Simulation summary

Ga6 Hf4 Pt6 Ru1 in No. 229 was studied in r2SCAN, where its magnetization M equals 0.00 μB per atom. Within a learned potential, which relaxed it where DFT didn't, C3 Na2 O7 in No. 2 is found to have a MLIP-relaxed volume of 13.63 Å³ per atom, a formation energy (MLIP relaxation, no DFT) of -1.682 eV atom⁻¹ and a ΔE_hull from MLFF-only structural relaxation of 37 meV atom⁻¹.